Calculated properties

formula & space group & functional & remark & result \\
\hline
Mo2STe3 & C2/m & r²SCAN+rVV10 & - & mean spacing of neighbouring layers 7.015 angstrom \\
PtSbAs & P2$_{1}$3 & HSE06 & doubtful: it includes the strain energy of another functional's geometry & enthalpy of formation -0.6 eV atom⁻¹ \\
K$_{2}$Pb$_{2}$Ge$_{2}$O$_{7}$ & P-3 & MACE-MPA-0 (machine-learned potential) & - & B$_{0}$ 38 GPa \\
CsSrF$_{3}$ & R-3c & HSE06 & - & calculated largest gap near E$_{F}$ 8.399 eV; calculated occupied-unoccupied gap 8.399 eV \\